compound & system & functional & remark & result \\
\hline
unsupported (01-11)-oriented slab of 6 cation layers from the P-3m1 hexagonal polymorph of La2O3 & Miller indices referred to a 3.9 × 3.9 × 6.1 Å cell, 2×1 surface cell, 8 H2O adsorbed per 55 Å² cell on each surface & r2SCAN+rVV10 & not checked against measurements & ⟨q_Bader⟩ of cations in cation layer 1 (surface layer = 1, average of both faces) 2.16 e; ⟨q_Bader⟩ of cations in cation layer 2 (surface layer = 1, average of both faces) 2.10 e; ⟨q_Bader⟩ of cations in cation layer 3 (surface layer = 1, average of both faces) 2.09 e \\
substrate-free film of 6 cation layers cut parallel to (0001) from a wurtzite-type AlN crystal (P63mc) & 1 H⁺ on the negative surface balanced by as many NH2⁻ on the positive surface, adsorbed in a 33 Å² (2×2) cell & r2SCAN+rVV10 & not checked against measurements; without spin, though a triplet is lower in r2SCAN+rVV10; it may have no barrier to the lower form; only metastable & mean cation Bader charge Q_B in cation layer 1 from the positively polarised surface 2.25 e; mean cation Bader charge Q_B in cation layer 2 from the positively polarised surface 2.42 e; mean cation Bader charge Q_B in cation layer 3 from the positively polarised surface 2.42 e; mean cation Bader charge Q_B in cation layer 4 from the positively polarised surface 2.42 e; mean cation Bader charge Q_B in cation layer 5 from the positively polarised surface 2.42 e; mean cation Bader charge Q_B in cation layer 6 from the positively polarised surface 2.42 e \\
freestanding HfO2 membrane with (010) faces and 6 cation layers, derived from the centrosymmetric Pbcn polymorph & 2 adsorbed H2O per face per 25 Å² surface unit cell, indices based on a 4.9 × 5.7 × 5.2 Å unit cell & r2SCAN+rVV10 & not checked against measurements; it may have no barrier to the lower form; sensitive to the arrangement of H; only metastable & mean cation q_Bader (cation layer 1 from the higher-E_vac face) 2.67 e; mean cation q_Bader (cation layer 2 from the higher-E_vac face) 2.66 e; mean cation q_Bader (cation layer 3 from the higher-E_vac face) 2.66 e; mean cation q_Bader (cation layer 4 from the higher-E_vac face) 2.66 e; mean cation q_Bader (cation layer 5 from the higher-E_vac face) 2.66 e; mean cation q_Bader (cation layer 6 from the higher-E_vac face) 2.67 e \\
freestanding (110)-oriented tetragonal ZrO2 (P42/nmc) thin film with a thickness of 6 cation layers & 1 adsorbed HCl per face per 26 Å² surface unit cell, indices based on a 3.6 × 3.6 × 5.2 Å unit cell & r2SCAN+rVV10 & not checked against measurements; it may have no barrier to the lower form; sensitive to the arrangement of H; only metastable & mean cation q_Bader (cation layer 1 from the higher-E_vac face) 2.62 e; mean cation q_Bader (cation layer 2 from the higher-E_vac face) 2.68 e; mean cation q_Bader (cation layer 3 from the higher-E_vac face) 2.68 e; mean cation q_Bader (cation layer 4 from the higher-E_vac face) 2.69 e; mean cation q_Bader (cation layer 5 from the higher-E_vac face) 2.67 e; mean cation q_Bader (cation layer 6 from the higher-E_vac face) 2.62 e \\